At the HSE06 on r2SCAN geometries level, an O atom (bonded to 1 Ga and 2 Zn; 3.32 Å from the defect) at interstitial H (charge -1; as H on metal; nearest metals Zn at 1.6 Å, Zn at 1.8 Å, In at 2.7 Å, Zn at 3.2 Å and Zn at 3.6 Å) in amorphous InGaZnO4 cooled from the melt at 270 K/ps (remark: such values missed their lab check; a learned potential made the glass; the structure isn't a minimum in HSE06; usually not the lowest form at this charge) shows a ¹⁷O quadrupolar coupling constant C_Q of 5.13 MHz.